First-principles data

Within r²SCAN+rVV10, ZrAsTe (P4/nmm, tetragonal) is found to have a net magnetization of 0.00 μ_B/atom. Within r²SCAN+D4, α-Bi$_{2}$Te$_{3}$ is found to have a net magnetization of 0.00 μ_B/atom. Within r²SCAN+rVV10, BiCo$_{2}$O$_{6}$ (P-31m, trigonal) is found to have a net magnetization of 0.14 μ_B/atom. Co$_{8}$Cu (I4/mmm, tetragonal) was studied in r²SCAN, where its net magnetization equals 1.64 μ_B/atom. Within r²SCAN+rVV10, BaMg$_{2}$S$_{3}$ (C2/m, monoclinic) is found to have a net magnetization of 0.00 μ_B/atom. In$_{4}$SnSe$_{8}$ (I-4, tetragonal) was studied in r²SCAN+rVV10, where its net magnetization equals 0.00 μ_B/atom. Within r²SCAN+rVV10, Cu$_{2}$CdSnTe$_{2}$Se$_{2}$ (C2, monoclinic) is found to have a net magnetization of 0.00 μ_B/atom. CaNb$_{2}$Ir$_{2}$ (I4/mmm, tetragonal) was studied in r²SCAN, where its net magnetization equals 0.00 μ_B/atom.